DFT results

Compound & Symmetry & Method & Result \\
\hline
C7NBrF4 & Pna2_1, No. 33 & r2SCAN+rVV10 shifted to the HSE06 gap & refractive index at long wavelengths 1.80; electronic permittivity 3.24; refractive index at 589 nm 1.86; birefringence at long wavelengths 0.435; birefringence at 589 nm 0.500; Abbe number 16 \\
CaSc3Pt8 & R3m, No. 160 & r2SCAN & volume 18 Å³ per atom \\